Task: estimate the DFT (r2SCAN) result for As1 Cd1 Cs1 (space group P4/nmm).
Answer: formation energy per atom -0.6 eV per atom

Task: estimate the AM05 result for Sc3Co2Al4 (space group P-6).
Answer: average DOS within approximately ±0.4 eV of the Fermi level 0.619 states/eV per atom, DOS spin polarization near EF -7.62 % and maximum site-projected spin moment 0.445 μ_B

Task: estimate the DFT-PBEsol result for Sc3 Zr1 (space group P4/mmm).
Answer: average volume per atom 23 A^3/atom

Q: What does DFT (r2SCAN) give for a neutral Au-on-Pd antisite defect (AuPd) (next to 2 Au and 10 Pd) in Au1 Pd8 (space group I4/mmm) (periodic cell with 27 atoms)?
A: The mean outward relaxation of the nearest neighbours around the defect is 0.012 Å and the maximum change in position of a host atom is 0.017 Å.

Q: What does PBEsol+DMFT give for a substitutional Al impurity at the Ru site (AlRu) in Ba2 La1 O6 Ru1 (space group R-3) (1-in-4 replacement) (remark: not the ground state)?
A: The largest screened d-shell local moment in the paramagnetic phase is 1.895 μ_B and the largest instantaneous d-shell magnetic moment is 2.366 μ_B.

Task: estimate the r2SCAN+D3(BJ) result for Li1 O8 (space group P-1) (remark: doubtful: a missing or small moment may come from starting with too little spin, or none).
Answer: average DOS within approximately ±0.4 eV of the Fermi level 0.296 states/eV per atom

Task: estimate the DFT (r2SCAN) result for the (110) facet of Cr1 Mn2 Ni1 (space group Fm-3m) (8.0 Å thick).
Answer: magnetic moment 3.2 Bohr magnetons per atom

Task: estimate the DFT (LDA) result for Cd substituting for Ag in Au3Ag2In3 (space group P63/mcm) (1 in 8).
Answer: average DOS within approximately ±0.4 eV of the Fermi level 0.296 states/eV per atom